First-principles data

Task: estimate the r2SCAN meta-GGA result for the (103) facet of Ba₃Sc₂O₆ [I4/mmm, #139] (outermost layer Ba, subsurface 2 O).
Answer: calculated Eg(surface) 1.87 eV

Task: estimate the r2SCAN meta-GGA result for the (001) facet of Sr₃Cu₂Sc₂O₅S₂ [I4/mmm, #139] (outermost layer half a layer of Cu, subsurface S).
Answer: calculated Eg(surface) 2.26 eV

Task: estimate the r²SCAN+U result for the (111̄) facet of Ca₃Co₂O₆ [C2/c, #15] (outermost layer 2 Ca, subsurface 2 O).
Answer: calculated Eg(surface) 1.50 eV

Q: What does r2SCAN meta-GGA give for the (101) facet of BaZnAsF [P4/nmm, #129] (outermost layer Ba, subsurface ZnF)?
A: The calculated Eg(surface) is 0.59 eV.

Task: estimate the r2SCAN meta-GGA result for the (001) facet of bismuth tungstate (Bi₂WO₆) [C2/m, #12] (outermost layer Bi, subsurface O).
Answer: calculated Eg(surface) 2.26 eV

Task: estimate the r2SCAN meta-GGA result for the (111) facet of barium carbide (BaC₂) [C2/c, #15] (outermost layer C, subsurface Ba).
Answer: calculated Eg(surface) 2.05 eV

Q: What does r²SCAN+rVV10 give for the (100) facet of NaCdSb [Pnma, #62] (outermost layer Na, subsurface Cd)?
A: The calculated Eg(surface) is 0.40 eV.

Q: What does r2SCAN meta-GGA give for the (001) surface of SrGe2B2O8 [Pnma] (ending in SrO3 over 2 B)?
A: The calculated Eg(surface) is 4.10 eV.

Q: What does r2SCAN meta-GGA give for the (110) facet of rutile tin dioxide (outermost layer O, subsurface Sn₂O₂)?
A: The calculated Eg(surface) is 1.21 eV.

Q: What does r²SCAN+rVV10 give for the (010) surface of CaSn2O3 [Pnma] (ending in Sn over O)?
A: The calculated Eg(surface) is 1.68 eV.

Q: What does r2SCAN meta-GGA give for the (010) facet of 6H-perovskite Ba₃BiRu₂O₉ (outermost layer half a layer of Ba₂Bi₂, subsurface O)?
A: The calculated Eg(surface) is 0.83 eV.

Task: estimate the r2SCAN meta-GGA result for the (010) surface of TiO2-II [Pbcn] (ending in 2 O over Ti).
Answer: calculated Eg(surface) 3.05 eV

Task: estimate the r2SCAN meta-GGA result for the (001) surface of La2ZnTiO6 [P21/c] (ending in half a plane of La2O2 over 2 O, ZnTi, 2 O, La2O2 and 2 O).
Answer: calculated Eg(surface) 3.13 eV

Q: What does r2SCAN meta-GGA give for the (010) facet of CaZnSi₂O₆ clinopyroxene (outermost layer half a layer of O, subsurface Ca)?
A: The calculated Eg(surface) is 4.37 eV.

Q: What does r²SCAN+U give for the (100) surface of FeTi2O5 [Cmcm] (ending in half a plane of FeTi2O5 over FeTi2O5)?
A: The calculated Eg(surface) is 1.46 eV.

Task: estimate the r2SCAN meta-GGA result for the (100) facet of strontium germanate (SrGeO₃) [P2₁/c, #14] (outermost layer O, subsurface Sr).
Answer: calculated Eg(surface) 3.87 eV